r2SCAN+rVV10 gives the reaction Ti-O + NH3 → Ti-NH2 + H-O of one molecule with one Ti-O bond in amorphous-phase SrTiO3 (at a single typical bond 1.83 Å long, where the attacked titanium has 5 Ti–O bonds and the leaving oxygen has 2 O–Ti and 2 O–Sr bonds, the reacting one at 90°, 94° and 129° to the others) (remark: not checked against measurements; a learned potential made the glass; other bonds change too; the search is unsure in glasses with a metal) an encounter complex energy relative to the infinitely separated molecule and glass of 0.62 eV. r2SCAN + T-matrix gives Cr incorporated on the In sublattice in c-In2O3 (indium site of point symmetry C2, charge-neutral, total spin moment 3 μ_B per defect) (remark: not checked against measurements; leaves out scattering by the defect's spin or reorientation) a ν_res, lowest resonant scattering frequency of phonons, sharp or broad, from phase shifts of 4.6 THz. HISS gives an As monovacancy near the interface of Al2O3-capped, In-terminated InAs(001) (2.0 Å beneath interface 1 in InAs, upper cation-terminated (001) InAs–Al2O3 interface) (remark: one site in one model; a nearby site is lower; a lower state of another sort isn't counted; includes a wider rearrangement of the stack; the defect moves or rebonds away from this site; the same calculation in HSE06 missed its lab check) an energy of the +3/+1 transition level relative to the valence-band edge of InAs of 0.33 eV. rev-vdW-DF2 predicts that OH on S's site in free-standing monolayer SnS (puckered) (remark: one charge is never the lowest in HSE06 (negative U); such values missed their lab check) has an E(+1/0) - E_VBM of 1.14 eV, an E_CBM - E(+1/0) of 0.37 eV, a vacuum-aligned ε(+1/0) of -3.66 eV, an E(0/-1) - E_VBM of 1.03 eV, an E_CBM - E(0/-1) of 0.47 eV and a vacuum-aligned ε(0/-1) of -3.76 eV. r2SCAN predicts that a Zn atom (bonded to 3 O; 3.45 Å from the defect) at an O vacancy holding one H (charge -1; as H on metal; the missing O was bonded to 4 Zn; nearest metals Zn at 1.6 Å, Zn at 1.8 Å, Zn at 2.1 Å, Zn at 2.3 Å and Zn at 3.1 Å) in amorphous Ga-Zn oxide (Ga:Zn = 1:5) (remark: not checked against measurements; a learned potential made the glass; it may ionize in a larger cell; metals trap two of the electrons, and in HSE06 such forms are almost never as stable as charge +1; without the cell's charged background, about 0.2 eV higher per unit of positive charge; with the core hole its sign may differ) has an initial-state Zn 1s core-level binding energy shift relative to the Zn average in the defect-free film of 0.77 eV and an initial-state Zn 1s core-level binding energy shift relative to the same atom in the defect-free structure of -0.03 eV. HSE06 predicts that the P-B pair (P_Si–B_Si) in alpha-quartz SiO2 (P3221, no. 154) (total magnetization (μB): 0 for q = 0, 1 for q = -1, metastable minimum for q = 0) (remark: one charge is never the lowest (negative U)) has an E(0/-1) - E_VBM of 7.50 eV and an E_CBM - E(0/-1) of 0.32 eV. PBEsol on rescaled r2SCAN geometries predicts that a free-standing 0.61 nm diameter [0001] nanowire of VSi2 (P6222, no. 180) (V5Si10 per period, 15 atoms in total) (remark: partly reconstructed from the ideal cut; functionals differ widely on its moments; its moments gain little, and may vanish with more k-points) has a DOS at E_F of 0.670 states/(eV atom). RPBE//r2SCAN+rVV10 gives the reaction Ga* + 3 F* + SiBr4(g) → GaF2Br(g) + SiFBr3(g) at the added Ga atom (originally bonded to 6 F) on GaF3(01-12) carrying one additional GaF3 formula unit (2.01 nm² supercell) (remark: r2SCAN+rVV10 missed its lab check on which materials etch) a ΔE_rxn per atom removed (overall reaction) of -0.07 eV.